## monoclinic C6H24B2CrN2 (space group C2/c)
r2SCAN+rVV10 results
magnitude of e²qQ/h at the Cr site: 7.03 MHz
Cr NQR frequency ν_NQR (highest line): 3.69 MHz
boron electric field gradient (V_zz): -0.81 ×10²¹ V/m²
η of the EFG at B: 0.71
magnitude of e²qQ/h at the B site: 0.791 MHz
B NQR frequency ν_NQR (highest line): 0.428 MHz

## tetragonal Ge4N3Sc10 (space group I4/mmm)
r²SCAN results
bulk resistivity times mean free path along the axis where the product is largest: 39.4 ×10⁻¹⁶ Ω m²